Simulation summary

The reaction O-H* + RuCp2 → O-Ru(C5H5)* + CpH (RuCp2 = bis(cyclopentadienyl)ruthenium) at a full inhibitor layer of trimethoxy(propyl)silane (bound by Si(nPr)(OMe)3 + H* → SiC5H13O2* + CH4O; 2.8 per nm²), less one molecule per cell, on amorphous SiO2 with 4.1×10¹⁴ OH/cm² (1.45 nm² cell) was studied in rev-vdW-DF2//r2SCAN+rVV10 (remark: not checked against measurements; one patch of a glass that a learned potential made; the slab has a lower form), where its transition-state energy (relative to the separated reactants) equals 1.92 eV, its activation barrier (from the adsorbed state) equals 2.58 eV, its shift of the transition-state energy by the inhibitor (inhibited less uninhibited surface, each at its best site) equals 1.28 eV, its reaction energy (from the separated reactants to the adsorbed products) equals 1.11 eV and its reaction energy (from the separated reactants to the separated products) equals 2.03 eV.